Crystal  Symmetry  System  Functional  Remark  Result
monoclinic HfO2  P21/c  Nb on Hf's site next to a vacancy of O, on the O site with 3 Hf neighbours at a mean 2.08 Å, net spin 1 μB at charge +2 and 0 μB at charge +1  DFT-HSE06  a lower electronic state was found; such energies were too low in their lab check  vertical transition energy for radiative electron capture, initial charge state +2 1.18 eV; E_abs for electron photoemission to the conduction band from q = +1 (vertical) 3.21 eV
β-Si3N4  P63/m  interstitial Ti, net spin 2 μB at charge 0 and 1 μB at charge -1, in a metastable form at charge 0  DD-r2SCAN  one charge is never the lowest (negative U); such values missed their lab check  vertical transition energy for radiative electron capture, initial charge state 0 1.74 eV; E_abs for electron photoemission to the conduction band from q = -1 (vertical) 3.63 eV; Eem^vert (h⁺ capture, initial q = -1) 3.32 eV; vertical photoionization energy for hole emission from charge state 0 5.21 eV
4H-SiC  P63mc  O on C's site, on the hexagonal site of C, net spin 0 μB at charge +2 and 1 μB at charge +1  DFT-HSE06  such energies were too low in their lab check  vertical transition energy for radiative electron capture, initial charge state +2 0.61 eV; E_abs for electron photoemission to the conduction band from q = +1 (vertical) 1.70 eV; Eem^vert (h⁺ capture, initial q = +1) 1.44 eV; vertical photoionization energy for hole emission from charge state +2 2.54 eV
alpha-quartz SiO2  #154  yttrium substituting for silicon, net spin 2 μB at charge +1 and 1 μB at charge 0  DFT-r2SCAN  it has rearranged away from the named sites; the same atoms are lower as another defect; such energies were too low in their lab check  vertical transition energy for radiative electron capture, initial charge state +1 5.16 eV; vertical photoionization energy for hole emission from charge state +1 1.44 eV
diamond cubic Si  -  substitutional nickel atom, net spin 1 μB at charge +1 and 0 μB at charge 0  HISS  the spin is unsure; a lower electronic state was found; such values missed their lab check  vertical transition energy for radiative electron capture, initial charge state +1 0.99 eV; E_abs for electron photoemission to the conduction band from q = 0 (vertical) 1.38 eV; vertical photoionization energy for hole emission from charge state +1 0.43 eV
wurtzite GaN  #186  silicon–vacancy complex (Si_Ga–V_N), net spin 1 μB at charge +3 and 0 μB at charge +2, in a metastable form at charge +2  HISS  one charge is never the lowest (negative U); the pair isn't bound at some charges; such values missed their lab check  vertical transition energy for radiative electron capture, initial charge state +3 2.07 eV; vertical photoionization energy for hole emission from charge state +3 1.99 eV